[RPBE on r²SCAN geometries] Al substituted at the Nb position in non-crystalline NbN, arithmetic mean over sites (remark: not checked against measurements; a learned potential made the glass; sites were chosen for an easy hop of the host's atom): binding energy to a neighbouring Nb vacancy (positive if they attract) = 0.02 eV, barrier to hop into a neighbouring Nb vacancy = 0.60 eV, activation energy of the vacancy hop relative to Nb's own (barrier difference less binding) = -0.99 eV